First-principles data

| formula | symmetry | functional | volume per atom [Å³ per atom] |
|---|---|---|---|
| Li4TaBiNb2O12 | C2 | SevenNet-0 (machine-learned potential) | 12.9 |